Computed values

We ran r2SCAN on the (010) facet of ScZrGa<sub>2</sub>Ge<sub>2</sub> (scandium zirconium gallium germanide) (space group #38) (3.9 Å film) and found that its average distance from each atom to its closest neighbor is 2.686 angstrom, its slab thickness between the outermost nuclei is 3.307 angstrom and its minimum atomic pair distance r<sub>min</sub> is 2.579 angstrom.
When a (010)-oriented ordered Hf<sub>0.4</sub>Zr<sub>0.2</sub>Ti<sub>0.4</sub>N surface (space group #44) (6.6 Å film) is calculated with PBEsol, the average distance from each atom to its closest neighbor is 2.127 angstrom, the slab thickness between the outermost nuclei is 4.617 angstrom and the minimum atomic pair distance r<sub>min</sub> is 1.998 angstrom.
When a (11-20) film of NiSe (about 10 Å thick, with Te for the outermost Se) is calculated with PBEsol, the average distance from each atom to its closest neighbor is 2.347 angstrom, the separation of the outermost nuclei along the surface normal is 8.867 angstrom and the substituent–host nearest-neighbor distance in the film is 2.476 angstrom.
When the (10-10) facet of MoN (molybdenum mononitride) (space group #194) (9.9 Å film) is calculated with PBE, the average distance from each atom to its closest neighbor is 2.128 angstrom, the slab thickness between the outermost nuclei is 8.816 angstrom and the minimum atomic pair distance r<sub>min</sub> is 2.093 angstrom.
When the (010) surface of AuCuSn2 (space group Imm2) (5.2 Å film) is calculated with PBEsol, the average distance from each atom to its closest neighbor is 2.640 angstrom, the slab thickness between the outermost nuclei is 4.716 angstrom and the minimum atomic pair distance r<sub>min</sub> is 2.414 angstrom.
We ran r2SCAN on a (110)-oriented beta-mercuric sulfide surface (space group #216) (4.2 Å film) and found that its average distance from each atom to its closest neighbor is 2.475 angstrom, its slab thickness between the outermost nuclei is 2.454 angstrom and its minimum atomic pair distance r<sub>min</sub> is 2.475 angstrom.
We ran LDA on the (0001) facet of In<sub>2</sub>S<sub>3</sub> (indium sulphide) (space group #167) (5.8 Å film) and found that its average distance from each atom to its closest neighbor is 2.428 angstrom, its slab thickness between the outermost nuclei is 3.158 angstrom and its minimum atomic pair distance r<sub>min</sub> is 2.384 angstrom.
We ran PBEsol on the (100) surface of Pd3Ag (space group I4/mmm) (7.8 Å film) and found that its average distance from each atom to its closest neighbor is 2.723 angstrom, its slab thickness between the outermost nuclei is 6.041 angstrom and its minimum atomic pair distance r<sub>min</sub> is 2.708 angstrom.
We ran r2SCAN on a (110)-oriented gamma-CuTi-type ZrAg surface (7.3 Å film) and found that its average distance from each atom to its closest neighbor is 2.868 angstrom, its slab thickness between the outermost nuclei is 4.999 angstrom and its minimum atomic pair distance r<sub>min</sub> is 2.825 angstrom.
When the (100) facet of Zr-Pt-Zn compound Zr<sub>4</sub>PtZn (space group #12) (10.9 Å film) is calculated with PBEsol, the average distance from each atom to its closest neighbor is 2.772 angstrom, the slab thickness between the outermost nuclei is 8.952 angstrom and the minimum atomic pair distance r<sub>min</sub> is 2.661 angstrom.
We ran r2SCAN on a (001)-oriented monoclinic nickel diphosphide surface (12.1 Å film) and found that its average distance from each atom to its closest neighbor is 2.177 angstrom, its slab thickness between the outermost nuclei is 11.00 angstrom and its minimum atomic pair distance r<sub>min</sub> is 2.132 angstrom.
We ran PBEsol on a (11-20)-oriented layered LiMoO<sub>2</sub> surface (space group #166) (6.9 Å film) and found that its average distance from each atom to its closest neighbor is 2.010 angstrom, its slab thickness between the outermost nuclei is 5.637 angstrom and its minimum atomic pair distance r<sub>min</sub> is 1.960 angstrom.